Computed values

With WC, we obtain for Al2C2Ti3V [#164] a density of electronic states g(E) within roughly 0.4 eV on either side of the Fermi level of 0.462 states/eV per atom.
With r²SCAN, we obtain for an indium atom occupying a bismuth lattice site in Bi2CuY6 [#157] (substituted fraction x = 1/6) a spin polarization near E_F of 16.65 % and a largest on-site spin moment of 0.542 Bohr magnetons.
Calculations on a (001) film of Mn2Zn5 (~10 Å thick ({11-23} of the parent hexagonal lattice), outermost Mn replaced by Fe) with GGA-PBEsol yield a mean nearest-neighbour (NN) spacing of 2.512 angstrom, an out-of-plane distance between the outermost atoms of 9.335 angstrom and a nearest-neighbour distance from a substitution site to the rest of the slab of 2.385 angstrom.
With DFT-LDA, we obtain for a gallium atom occupying a germanium lattice site (site 7 of 9) in Ge9SiSn2 [#156] (substituted fraction x = 1/36) (remark: doubtful) a net spin magnetisation per cell of 0.003 Bohr magnetons and a largest on-site spin moment of 0.000 Bohr magnetons.
With r2SCAN+rVV10, we obtain for C4CoNb3 [#221] a density of electronic states g(E) within roughly 0.4 eV on either side of the Fermi level of 0.342 states/eV per atom, a spin polarization near E_F of 13.19 % and a largest on-site spin moment of 1.261 Bohr magnetons.
With mBEEF, we obtain for the (11-20) surface of AlNbC2 [R-3m] (4.7 Å film) a density of electronic states g(E) within roughly 0.2 eV on either side of the Fermi level of 0.417 states/eV per atom.
With r²SCAN, we obtain for a (10-10) film of CoGeNi (≈11-Å-thick layer with the outermost Co substituted by Ir, indices in the ordered crystal's lattice basis) a density of electronic states g(E) within roughly 0.2 eV on either side of the Fermi level of 0.700 states/eV per atom, a spin polarization near E_F of -36.02 % and a largest on-site spin moment of 1.373 Bohr magnetons.
With PET-OMat-S (machine-learned potential), we obtain for ZrTi3Fe4H4 [Fmm2] an aggregate shear-wave velocity V_S of 3.123 km/s and a Debye temperature from elastic wave velocities of 484.5 K.
With HSE, we obtain for a selenium atom occupying a bromine lattice site in Br2I4Sn3 [#164] (doped with 12.5% selenium) a computed maximum bandgap in the neighbourhood of the Fermi energy of 1.921 eV, a computed energy gap between occupied and unoccupied states of 0.000 eV and a largest on-site spin moment of 0.202 Bohr magnetons.
With r²SCAN, we obtain for a (101)-oriented surface of B2Nb3 [#127] (7.2 Å thick film) a mean nearest-neighbour (NN) spacing of 2.162 angstrom, a slab thickness between the outermost nuclei of 6.482 angstrom and a min. internuclear distance of 1.787 angstrom.
With GGA-PBEsol, we obtain for a tin atom occupying an antimony lattice site (site 2 of 2) in ordered Rb0.5K0.5SbS2 [#5] (substituted fraction x = 1/8) a substitutional energy of 0.3 eV.
Calculations on beryllium selenide (BeSe) [#164] with PET-OMat-S+D3(BJ) (machine-learned potential) yield an elastic modulus C44 of 7.50 GPa and a Poisson's ratio (Hill) of 0.253.